[r2SCAN+rVV10 on rescaled rev-vdW-DF2 geometries] Sb in place of one Ir atom 2.3 Å below the Al/Ir-terminated IrAl(110) surface (remark: the same calculation in rev-vdW-DF2 missed its lab check on pure metals): E_subst for Sb replacing Ir, with μ(Sb) = E(SbH3, gas) − (3/2)E(H2, gas) and μ(Ir) = E(solid Ir) per atom = 2.39 eV, E_segr from a like site at 4.4 Å depth to this site (negative if exothermic) = -1.42 eV
[HSE06 on r2SCAN geometries] a-InGaZnO (In:Ga:Zn = 2:3:1), In atom (neighbours O at 2.07, 2.09, 2.14, 2.15 and 2.46 Å; nearest metal In at 3.27 Å; 4.1 Å from the defect) at an O vacancy holding one H (charge 0; as H on metal; the missing O was bonded to 2 Ga and 1 Zn; nearest metals Zn at 2.1 Å, In at 2.1 Å, In at 2.5 Å, Ga at 3.2 Å and Ga at 3.6 Å) (remark: not checked against measurements; a learned potential made the glass; this method's Ga and In couplings were 30 to 70% too small in two measured radicals; the isotropic part lacks core polarization; this form is never the stable one in HSE06): isotropic hyperfine parameter a for In-115 = 84.1 MHz, ¹¹⁵In HFCC (smallest-magnitude principal component) = 83.4 MHz, ¹¹⁵In hyperfine coupling tensor principal component (intermediate in magnitude) = 83.5 MHz, principal value of A(¹¹⁵In) with the largest magnitude = 85.2 MHz
[rev-vdW-DF2//r2SCAN+rVV10] SiH(NMe2)3 adsorbed on Si(100)-(2×1), with one OH and one H on each dimer, and every OH on the same side of the row, molecularly adsorbed at 0.85 per nm² (remark: not checked against measurements): Ead (negative values indicate attraction to the surface) = -0.79 eV
[HSE06 ΔSCF on r2SCAN+rVV10 geometries] dried a-SiO2 slab with a free OH coverage of 1.4 nm⁻² and strained Si exposed at the surface, C atom (in C3H6O; bonded to O and 2 C, and to O of the surface) of reacted acetone (inserted into a surface Si-O bond), surface coverage 0.69 nm⁻² (remark: not checked against measurements; one small patch, and a learned potential made the glass; the surface is metastable, as it has a lower form; other products may be lower): core-level C 1s binding-energy shift (relative to C bonded to O and 2 C in gaseous acetone) = 0.40 eV
[rev-vdW-DF2] splitting of CHC(O)O* into co-products CO2* and CH* on the (10-11) face of ruthenium: stretched C–C distance of the dissociating bond in the transition state = 1.85 Å, imaginary frequency of the transition state (magnitude, rigid slab) = 541 1/cm, Q_ads^TS (Bader, net) = -1.20 e, ZPE correction to the forward barrier = -0.10 eV
[r2SCAN ΔSCF] amorphous InGaZnO4 with a low mass density of 5.53 g cm⁻³, O atom (of a hydroxyl; neighbours Zn at 2.05 Å (which has 4 O), In at 2.12 Å (5 O); H at 0.967 Å; 0.97 Å from the defect) at interstitial H (charge +1; as a hydroxyl; nearest metals In at 2.5 Å, Zn at 2.6 Å, Zn at 2.8 Å, Ga at 2.9 Å and Zn at 3.2 Å) (remark: a learned potential made the glass; without the cell's charged background, about 0.2 eV higher per unit of positive charge): XPS chemical shift ΔEb of the O 1s level relative to its mean in the defect-free film = 1.35 eV
[ωB97M-V//ωB97X-D3(BJ)] gaseous HfBr⁻, triplet, anion of: hafnium monobromide (remark: the singlet is spin-contaminated, so the true gap is probably about twice this): ΔE_elec(singlet − triplet) = 0.23 eV
[rev-vdW-DF2] solid Mo(C5H4tBu)2O, molecular crystal, space group C2/c, 2 formula units per primitive cell: mean Mo–O bond distance = 1.736 Å, mean Mo–C bond distance = 2.384 Å, shortest O···H contact between neighbouring molecules = 2.36 Å, smallest intermolecular H–H separation = 2.25 Å, shortest O···C contact between neighbouring molecules = 3.12 Å
[optB88-vdW//r2SCAN+rVV10] bare TiN(100), reaction [C5H4N]* + Ru(EtCp)(dmpd) → dmpd* + [C5H4N]Ru(EtCp)* (Ru(EtCp)(dmpd) = (2,4-dimethylpentadienyl)(ethylcyclopentadienyl)ruthenium) at a full inhibitor layer of pyridine (bound by pyridine → C5H4N* + ½ H2; 4.5 per nm²), less one molecule per cell,, 1.78 nm² cell (remark: not checked against measurements; a structure isn't fully relaxed; from a constrained structure, not a true saddle): transition-state energy relative to the separated reactants = 5.91 eV
[rev-vdW-DF2//r2SCAN+rVV10] NH2/NH-terminated amorphous Si3N4 (4.3 NH2/nm², 4.3 NH/nm²), reaction [C5HF6O2]* + Ru(tmm)(CO)3 → [C5HF6O2]Ru(tmm)(CO)2* + CO (Ru(tmm)(CO)3 = tricarbonyl(trimethylenemethane)ruthenium) at a full inhibitor layer of hexafluoroacetylacetone (enol) (bound by Hhfac + NH2* → C5HO2F6* + NH3; 1.7 per nm²), simulation cell cross-section 1.16 nm² (remark: not checked against measurements; its edge-sharing tetrahedra may be unusually reactive; one patch of a glass that a learned potential made; the slab has a lower form): transition-state energy relative to the separated reactants = 1.78 eV, activation barrier from the adsorbed state = 2.21 eV, ΔEr for forming the adsorbed products from the non-interacting reactants = 1.39 eV, ΔE, separated reactants → separated products = 1.39 eV
[rev-vdW-DF2] cluster of 5 W atoms on a WSe2 monolayer, most stable cluster geometry obtained, surface reaction not included (remark: the same calculation in r2SCAN+rVV10 missed its lab check; rests on an intact structure that is metastable against reacting with the surface): energy gain per atom on clustering of isolated adatoms (positive if clustering is favourable) = 3.85 eV, E_detach (one atom to an isolated adatom) = 5.07 eV, energy cost of dividing into two surface-bound clusters with 3 and 2 atoms = 6.23 eV
[transition-state theory on HSE06-D3(BJ)//r2SCAN+rVV10] OH-terminated amorphous Al2O3 (7.2 OH nm⁻²), reaction [C6H5O]* + MoO2Cl2 → Cl* + [C6H5O]MoO2Cl at a full inhibitor layer of phenol (bound by phenol + OH* → C6H5O* + H2O; 3.6 per nm²), less one molecule per cell,, 1.11 nm² supercell, gas pressure 10 Pa (remark: not checked against measurements; from a constrained structure, not a true saddle; one patch of a glass that a learned potential made; the slab has a lower form; the top may be a constrained point on the way into the layer; with estimated vibrations): log10 of the first-order rate constant for reaction of the adsorbed species, in s⁻¹, at 400 °C = 5.5
[r2SCAN+rVV10] Mg-doped m-ZrO2 (P21/c), 6.25 cat% Mg, with 3.12% compensating O vacancies, film constrained in plane to the (111) net of the polar phase, biaxially strained by +2%, own lowest-energy orientation, alloy modeled by one Zr30Mg2O62 SQS: density = 5.771 g/cm³, effective polar phonon wavenumber = 333 1/cm
[r2SCAN + dilute-defect thermodynamics] tetragonal dizirconium silicide (Zr2Si) in I4/mcm, #140, vacant Zr site (Va_Zr) (remark: not checked against measurements; it's magnetic in only some functionals): low-temperature effective formation energy at exact stoichiometry = 3.81 eV
[r2SCAN] interstitial H in amorphous In-Zn oxide (In:Zn = 2:1), charge -1, with H bonded to Zn at 1.64 Å, In at 2.00 Å, and 2.62 Å from the nearest O (remark: a learned potential made the glass; this method's wavenumbers just missed their lab check): highest hydrogen mode frequency, harmonic = 1567 1/cm, net charge on H by Bader partitioning = -0.46 e
[CCSD(T)//PBE0-D3(BJ)] gas-phase reaction SnH3(tBu) → SnH4 + Me2C=CH2 (remark: not checked against measurements): ΔH‡_298K for a single step = 345.1 kJ mol⁻¹
[optB88-vdW//rev-vdW-DF2] SiI3CH3 adsorbed on the Cu(111) surface (remark: the same calculation in rev-vdW-DF2 missed its lab check on binding energies): adsorption free energy in the harmonic approximation at 200 °C and 10 Pa = 0.36 eV, adsorption free energy in the harmonic approximation at 300 °C and 10 Pa = 0.62 eV, adsorption free energy in the harmonic approximation at 400 °C and 10 Pa = 0.87 eV
[r2SCAN ΔSCF on r2SCAN+rVV10 geometries] pristine NiAl(110), N atom (bonded to 2 C and Hf, and to Al of the surface) of intact adsorbed HfCp(NMe2)3, surface coverage 1.08 nm⁻² (remark: not checked against measurements): initial-state part of the N 1s shift (relative to N bonded to 2 C and Hf in gaseous HfCp(NMe2)3, after adding the adsorbate-free surface's work function) = 2.37 eV
[r2SCAN] interstitial O2 in a-InGaZnO with In:Ga:Zn = 3:1:2, charge -1, as a superoxide ion, with O bonded to Zn at 2.25 Å, In at 2.38 Å, and O bonded to Zn at 2.25 Å, In at 2.48 Å (remark: a learned potential made the glass): internuclear separation of the bonded O–O pair = 1.320 Å, highest harmonic LVM wavenumber of the defect in a rigid host = 1188 1/cm, mean Bader charge on those oxygen atoms = -0.41 e
[r2SCAN+rVV10] layered hexagonal AlN alloyed with Sc (41.7% of the cation sublattice), flat layers imposed, stress-free, Al28Sc20N48 SQS supercell, one configuration: cell volume per cation = 22.41 Å³, c/a axial ratio = 1.244
[r2SCAN+rVV10] initially bare amorphous HfO2, after replacing 5.0 O per nm² by 2 Br each, 1.20 nm² cell (remark: a rebuilt layer, which a real surface needn't reach; one patch of a glass that a learned potential made): average Bader charge before modification on lifted surface Hf bonded to 5 added Br = 2.67 e, post-modification mean Bader charge, lifted surface Hf bonded to 5 added Br = 2.25 e
[r2SCAN + SOC + Boltzmann transport with a constant mean free path] tetragonal BaPd2As2 in I4/mmm, #139, r2SCAN-relaxed structure (remark: the same calculation in r2SCAN missed its lab check; so anisotropic that a polycrystal's value can lie far from the mean): nH(295 K) from the magnitude of the mean Hall coefficient = 5.38 ×10²² cm⁻³, Hall mobility per nm of mean free path at 295 K = 0.572 cm²/Vs
[TASK on r2SCAN geometries] SiGe (F-43m) with Ga on 0.926% of the Si sites (2.2×10²⁰ cm⁻³), ordered alloy, periodic array of neutral dopants, at the undoped r2SCAN lattice, no spin-orbit coupling (remark: not checked against measurements): Fermi level depth below the valence band maximum (undoped host, rigid-band approximation, same hole concentration) = 0.153 eV, g(EF) of the undoped host in the rigid-band model at equal hole concentration = 2.2e+21 per eV per cm³
[PBEsol + non-self-consistent spin-orbit coupling on rescaled r2SCAN geometries] cubic gold (Au) in Fm-3m, #225, freestanding 0.41-nm-thick (100)-oriented thin film, 2-layer slab at 300 K, current in the [001] direction (remark: not checked against measurements): ballistic conductance per unit width G/W = 5.52 G₀/nm, ballistic conductance normalised to cross-sectional area = 1.05 ×10¹⁵ S/m², per-area ballistic conductance ratio (G/A)/(G/A)_bulk = 1.19, conductivity normalised by its bulk value at the same constant τ = 1.15
[rev-vdW-DF2] Si-terminated tetragonal WSi2(112) with adsorbed cyclo[CH2CH2CH2CH2CH2CH]: net atoms-in-molecules (AIM) charge of the adsorbate = -0.61 e, change in work function due to adsorption of one adsorbate per 1.24 nm² = -0.29 eV, highest harmonic vibrational frequency of the adsorbate = 2958 1/cm
[HSE06 on r2SCAN geometries] 4H-SiC (P63mc) with As on 6.25% of the C sites (3.0×10²¹ cm⁻³), periodic array of neutral dopants, site beside 4 Si (hexagonal), at the undoped r2SCAN lattice, site symmetry 3m, no spin-orbit coupling (remark: not checked against measurements; another form is close in energy, and other methods may prefer it; its carriers are neither clearly free nor bound; the valence band edge is ill-defined): theoretical mean energy of the second-lowest impurity band in the gap (above the valence band edge) = 2.58 eV, theoretical bottom of the second-lowest impurity band in the gap (above the valence band edge) = 1.42 eV, theoretical top of the second-lowest impurity band in the gap (above the valence band edge) = 3.24 eV, filling of the second-lowest impurity band in the gap = 50 %, share on As of the second-lowest impurity band in the gap = 9 %, share on As's neighbors of the second-lowest impurity band in the gap = 34 %
[ωB97M-V/SMD//B3LYP-D4] aqueous Si–C hydrolysis by H2O in SiC or SiCO modeled as a Si(CH2SiH3)2(OH)-CH2SiH3 cluster, 3 further explicit waters, in pure water, an alternative to the lowest path found, dissociative path (remark: this method missed its lab check; rough, as a constrained structure stands in for a saddle): ΔG‡ at 25 °C (maximum rise in G from the reactants or any prior minimum) = 203.0 kJ mol⁻¹
[r2SCAN+rVV10] adsorbate-free Mo(110), C atom (in C4H4S; bonded to H and C, and to 3 Mo of the surface) of reacted thiophene (rearranged), surface coverage 0.89 nm⁻² (remark: other products may be lower): r(C-H) = 1.15 Å, internuclear distance of the carbon-carbon bond = 1.44 Å, minimum adsorbate–substrate bond length d(C–Mo) = 2.19 Å, maximum C–Mo bond distance to the substrate = 2.27 Å, height z (z = 0 at the top heavy atom of the adsorbate-free surface) = 1.5 Å
[DD-PBE0 + transition-state theory with r2SCAN prefactors] interstitial H in amorphous In-Ga oxide (In:Ga = 2:1), 180-atom sample no. 1 (remark: a learned potential made the glass; the activation energy is too high, to judge by measurements): log10 D (cm²/s) at 100 °C, q = +1 = -18.4, log10 D (cm²/s) at 200 °C, q = +1 = -14.8, log10 D (cm²/s) at 300 °C, q = +1 = -12.5, log10 D (cm²/s) at 400 °C, q = +1 = -10.9
[DLPNO-CCSD(T)/CBS//B3LYP-D4 plus ωB97M-V/SMD solvation] the aqueous cleavage of the Ge-Si bond of GeHF2-SiH3 (a cluster model of SiGe) by water, 3 further explicit waters, in pure water, associative path (remark: this method missed its lab check): ΔG of the reactant complex vs. separated reactants (25 °C) = 21.4 kJ mol⁻¹, relative Gibbs energy of TS1 (Ge-O bond forming and H transfer, 25 °C, separated reactants taken as zero) = 78.1 kJ mol⁻¹, Gibbs free energy of the intermediate (adduct) relative to the separated reactants at 25 °C = 48.5 kJ mol⁻¹, ΔG(separated reactants → TS2) for Ge–Si bond cleavage with transfer of hydrogen at 25 °C = 178.1 kJ mol⁻¹, relative free energy of the product complex (PC) at 25 °C, with the sum of the isolated reactants set to zero = 8.7 kJ mol⁻¹
[self-consistent HSE06 on r2SCAN+rVV10 geometries] a shorted capacitor of wurtzite AlN (0001) between N-ended HfN(111) electrodes, 8 cation planes thick, rock-salt HfN strained to fit the film, abrupt single-domain model (remark: the same calculation in HSE06 missed its lab check; a hybrid is unreliable in the metal): electron barrier height for polarization directed away from the interface = 1.11 eV, EC − EF at the interface that the polarisation points towards = 2.79 eV, p-type Schottky barrier with polarisation pointing away from the interface = 4.60 eV, depth of the valence-band maximum below the electrode Fermi level (P toward the interface) = 2.92 eV
[HSE06] bixbyite diindium trioxide in Ia-3, #206, Cd incorporated on the In sublattice (Cd_In), lowest-energy configuration for each charge state (remark: the supercell may bias an open shell's anisotropy; not checked against measurements): minimum dE_f/dε over defect orientations for biaxial tensile strain in the (001) plane, charge state 0 = -39 meV/%, max. slope of formation energy vs. (001) biaxial tensile strain across orientational variants of the defect, charge 0 = -24 meV/%, strain sensitivity of the defect formation energy under [110] uniaxial tensile stress, signed minimum over orientations (q = 0) = -26 meV/%, highest slope of formation energy vs. tensile strain among defect orientations, uniaxial stress along [110], charge 0 = 10 meV/%